First-principles data

Task: estimate the PBEsol on HSE06 geometries result for the Se_O defect in alpha-quartz SiO₂ (P3₂21) (charge -1, spin 1/2, about C1 symmetry, nucleus: O with 2 Si at 1.59 to 1.67 Å, 1.67 Å from the atom with the most spin) (remark: this charge is never the stable one).
Answer: isotropic ¹⁷O hyperfine coupling a -22.5 MHz, axial ¹⁷O hyperfine coupling b (A∥ = a + 2b) -2.11 MHz, quadrupole coupling eQVzz/h of ¹⁷O -4.92 MHz and net spin on the atom (in its Voronoi cell) 0.018 electrons

Task: estimate the DD-PBE0 on HSE06 geometries result for a vacancy of Al next to a vacancy of O in θ-Al2O3 (C2/m) (charge +2, spin 3/2, on the Al site with 4 O at a mean 1.77 Å and the O site with 3 Al at a mean 1.83 Å, about Cs symmetry, nucleus: O with 3 Al at 1.80 to 1.94 Å, 2.98 Å from the atom with the most spin, mean of 2 alike) (remark: the ground state is unsure).
Answer: isotropic ¹⁷O hyperfine coupling a -16.3 MHz, axial ¹⁷O hyperfine coupling b (A∥ = a + 2b) -28.4 MHz, quadrupole coupling eQVzz/h of ¹⁷O -7.64 MHz and net spin on the atom (in its Voronoi cell) 0.519 electrons

Task: estimate the DD-PBE0 on HSE06 geometries result for the V_Hf defect in monoclinic HfO₂ (charge -3, spin 1/2, about C1 symmetry, nucleus: O with 4 Hf at 2.17 to 2.29 Å and 1 O at 2.20 Å, 2.2 Å from the atom with the most spin) (remark: this charge is never the stable one).
Answer: isotropic ¹⁷O hyperfine coupling a -57.2 MHz, axial ¹⁷O hyperfine coupling b (A∥ = a + 2b) -33.6 MHz, quadrupole coupling eQVzz/h of ¹⁷O -2.97 MHz and net spin on the atom (in its Voronoi cell) 0.199 electrons